Computed values

GW (G₀W₀@PBEsol) gives tetragonal BaTiO₃ a calculated band gap of 3.42 eV. When it is measured, the band gap is 3.26 eV (tetragonal, 298 K).
PBE predicts that molybdenum chromium silicide (MoCr₂Si₆) (space group C222, orthorhombic) (-0.8% biaxial strain in the (001) plane) has a lattice constant a of 4.469 Å, a lattice constant b of 7.693 Å, a lattice constant c of 6.469 Å, a density of 5.503 g/cm³, a mean distance to the nearest neighbour of 2.483 Å and a shortest distance from Si to its first shell of neighbours of 2.455 Å.
PBE0@PBE predicts that GaAl3PAs3 (space group Cm) (+1.6% uniaxial strain along [010], other dimensions held) has a calculated band gap of 2.65 eV.
optB88-vdW predicts that Al6 Bi1 Sb5 (space group P-4m2, tetragonal) has a formation energy of -0.24 eV per atom.